First-principles data

Pb1 S2 Sn1 in R-3m, Cu_Sn, doped with 25% copper
functional: r²SCAN
remark: doubtful: two programs disagree under PBEsol
lattice constant c: 41.60 Å

hexagonal dilithium peroxide, Au_Li (site 2 of 2), doped with 25% gold
functional: HSE
lattice constant c: 8.941 Å
mean distance from the doped site to its 6 nearest neighbours: 2.330 Å
change in volume per atom: 27.18 %

O5 Ti4 in I4/m, Sb_Ti, substituted fraction x = 1/16
functional: r²SCAN
lattice constant c: 4.094 Å
mean distance from the doped site to its 6 nearest neighbours: 2.573 Å
change in volume per atom: 6.225 %

tetragonal scheelite bismuth vanadium tetraoxide, Ir_V, substituted fraction x = 1/4
functional: r²SCAN
remark: doubtful
lattice constant c: 11.53 Å
change in volume per atom: 2.757 %

trigonal elemental selenium in P3121, Mg_Se, doped with 3.7% magnesium
functional: r²SCAN+rVV10
lattice constant c: 5.029 Å
mean distance from the doped site to its 2 nearest neighbours: 2.595 Å
change in volume per atom: -1.650 %

scheelite-type lutetium vanadate in I41/a, Au_V, doped with 25% gold
functional: HSE
lattice constant c: 10.87 Å
mean distance from the doped site to its 4 nearest neighbours: 1.953 Å
change in volume per atom: 0.710 %

O6 Pd2 Se1 Te1 in Cm
functional: rVV10
remark: doubtful
lattice constant c: 6.467 Å

Ag1 C1 N1 O1 in R-3
functional: HSE
lattice constant c: 5.762 Å
experimental value: a = 15.427, c = 5.726 Å (trigonal, single crystal, X-ray diffraction)

Ge1 La2 Pd4 Sn3 in C222
functional: r²SCAN
lattice constant c: 10.49 Å

Pt5Se8Te2 in P-3m1
functional: r²SCAN+D3(BJ)
remark: doubtful
lattice constant c: 25.82 Å

chalcopyrite copper indium disulfide, Ga_In, doped with 25% gallium
functional: HSE
remark: doubtful
lattice constant c: 11.03 Å

Sb4Te3 in R-3m, P substituting for Te (3-fold site), 1 in 12
functional: r²SCAN
remark: doubtful
lattice constant c: 43.34 Å

alpha-dititanium trioxide, Cr_Ti, doped with 25% chromium
functional: r²SCAN
remark: doubtful
lattice constant c: 13.74 Å
mean distance from the doped site to its 6 nearest neighbours: 2.008 Å

Cu4 W1 in C2/m
functional: r²SCAN
lattice constant c: 10.58 Å
density: 11.45 g/cm³
mean distance to the nearest neighbour: 2.534 Å
mean distance from W to its 12 nearest neighbours: 2.680 Å

stannite Cu2HgGeS4, Au_Hg, substituted fraction x = 1/4
functional: r²SCAN
remark: doubtful
lattice constant c: 10.46 Å

K2BeGeCl6 in R3
functional: GGA-PBEsol
remark: doubtful
lattice constant c: 20.73 Å

S1 Se1 Sn6 Te4 in P-3m1, Li_Sn (next to 6 Te), substituted fraction x = 1/18
functional: GGA-PBEsol
remark: doubtful
lattice constant c: 21.10 Å

SrO2 (strontium dioxide) in Cmcm, Lu_Sr, substituted fraction x = 1/12
functional: r²SCAN
lattice constant c: 4.838 Å
mean distance from the doped site to its 8 nearest neighbours: 2.352 Å
change in volume per atom: -2.130 %

Np2 Se5 in P42/nmc, Sb_Se (4-fold site), doped with 10% antimony
functional: GGA-PBEsol
remark: doubtful
lattice constant c: 10.22 Å

YCuAs2 in C2/m, Sb substituting for As (4-fold site), 1 in 16
functional: r²SCAN
lattice constant c: 10.37 Å
mean distance from the doped site to its 4 nearest neighbours: 2.614 Å
change in volume per atom: 1.995 %

Ca3 Mo1 O6 in R-3, P_O (site 1 of 2), substituted fraction x = 1/24
functional: HSE
lattice constant c: 11.18 Å
mean distance from the doped site to its nearest neighbour: 2.467 Å
change in volume per atom: 3.765 %

chalcopyrite zinc silicon diarsenide, Te_As, doped with 12.5% tellurium
functional: r²SCAN
lattice constant c: 11.26 Å
mean distance from the doped site to its 4 nearest neighbours: 2.638 Å
change in volume per atom: 3.996 %

Ca3 Cl2 Cu2 O4 in I4/mmm, P_O, doped with 25% phosphorus
functional: r²SCAN
lattice constant c: 24.91 Å
mean distance from the doped site to its 2 nearest neighbours: 2.224 Å
change in volume per atom: 16.54 %

As2 Ba1 Ru1 Ta1 in I-4m2, Al_As, substituted fraction x = 1/10
functional: r²SCAN
lattice constant c: 14.20 Å
mean distance from the doped site to its 4 nearest neighbours: 2.573 Å
change in volume per atom: 0.316 %

1T-silicon ditelluride, Ni_Si, substituted fraction x = 1/9
functional: r²SCAN+rVV10
remark: doubtful
lattice constant c: 6.725 Å

Pt2Si in P31m, Ru substituting for Pt (11-fold site), 1 in 18
functional: GGA-PBEsol
lattice constant c: 3.633 Å
mean distance from the doped site to its 11 nearest neighbours: 2.756 Å
change in volume per atom: 0.672 %

infinite-layer CaCuO2, Pt_Ca, substituted fraction x = 1/8
functional: r²SCAN
lattice constant c: 3.242 Å
mean distance from the doped site to its 8 nearest neighbours: 2.488 Å
change in volume per atom: 1.372 %

Na1 Rh1 Se2 in R3m, Cl_Se (site 1 of 2), doped with 12.5% chlorine
functional: r²SCAN
remark: doubtful
lattice constant c: 20.08 Å
mean distance from the doped site to its 3 nearest neighbours: 2.769 Å

Hg1 Sb2 in P-3m1, Bi_Sb, doped with 16.7% bismuth
functional: r²SCAN
remark: doubtful
lattice constant c: 5.684 Å

Sn2TiO4 in P42/mbc, P substituting for Sn, 1 in 8
functional: r²SCAN
lattice constant c: 5.860 Å
mean distance from the doped site to its 3 nearest neighbours: 1.643 Å
change in volume per atom: -2.724 %

La2TeH4 in R-3m, P substituting for Te, 14.3% P
functional: r²SCAN
remark: doubtful
lattice constant c: 23.85 Å

Na2TaBiO6 in R3, Hg substituting for Na (site 2 of 2), 1 in 8
functional: r²SCAN
remark: doubtful
lattice constant c: 13.95 Å
mean distance from the doped site to its 3 nearest neighbours: 2.228 Å